Formula; Space group; Method; Remark; Result; measured
AlAs; P42/mnm, tetragonal; GGA-PBEsol; -; "modulus of rigidity (Hill average) 24.30 GPa; VRH-averaged elastic modulus E 64.91 GPa; E − EZB 70.48 meV/atom; Hill-averaged Poisson ratio 0.336; theoretical Vickers hardness (Hv, empirical model) 3.670 GPa"; "AlAs (F-43m): shear modulus 44 GPa, Young's modulus 116 GPa, Poisson's ratio 0.27; AlAs (sphalerite, F-43m): microindentation hardness 5 GPa (50 g load)"
Nb2O6Pb; C2/m, monoclinic; HSEsol; without LO-TO splitting; ω_max(Γ) 866 cm-1; -